| crystal | space group | method | result |
|---|---|---|---|
| CoSb2 | Pnnm | r2SCAN meta-GGA | mean interband ε″ (800–2500 nm) 9.0 |
| Br12Pb7S | R-3 | r2SCAN+rVV10 | 6s orbital population per Pb atom (occupied states) 2.0; VBM-referenced center of mass of the occupied Pb 6s partial DOS -6.68 eV; 6p orbital population per Pb atom (occupied states) 1.4; 3p orbital population per S atom (occupied states) 4.8; VBM-referenced center of mass of the occupied S 3p partial DOS -1.70 eV; 4p orbital population per Br atom (occupied states) 5.4 |